Calculated properties

Crystal; Symmetry; System; Theory; Remark; Highest zone-center phonon frequency [cm⁻¹]
Ga₂AlP₂As; P3m1; at p = 6 GPa; DFT-PBEsol; without LO-TO splitting; 470